| compound | space group | system | observed | method | remark | result |
|---|---|---|---|---|---|---|
| rock-salt magnesium monoxide | - | (110) face, 16.5 Å film | MgO (Fm-3m): mean surface energy = 1 J/m² (298 K) | DFT (PBEsol) | doubtful: it includes the strain energy of another functional's geometry | specific surface energy 2.53 J m⁻² |
| LaCa4Sr3 | Im-3m, #229 | - | - | DFT (PBE) | - | E_form 0.03 eV per atom |
| hafnium monosilicide (HfSi) | P63/mmc, #194 | - | HfSi (FeB type, Pnma): density = 10.27 g/cm³ | DFT (PBE) | - | lattice constant a 3.739 Å; c-axis length 6.645 Å; D_calc 8.530 g/cc; mean nearest-neighbour (NN) spacing 2.724 Å; closest atom–atom distance 2.724 Å |
| ditantalum pentoxide (Ta2O5) | Cmmm, #65 | - | Ta2O5 (phase not stated): band gap = 4.2 eV (300 K) | optB88-vdW | - | theoretical electronic band gap 2.17 eV |
| AgCo | P4/nmm, #129 | (110) face, 5.8 Å film | - | DFT (PBEsol) | - | electron work function 4.66 eV |
| CuLiS2 | Pnnm, #58 | (100) face, 5.8 Å film | - | DFT (PBE) | doubtful: it includes the strain energy of another functional's geometry | specific surface energy 0.19 J m⁻² |
| CuYOTe | P3m1, #156 | (11-20) face, 8.0 Å film | - | DFT (PBE) | - | specific surface energy -0.14 J m⁻² |
| Zn2AsBr | R3m, #160 | (11-20) face, 10.1 Å film | - | hybrid DFT (HSE06) | - | valence band maximum below the vacuum level 5.39 eV |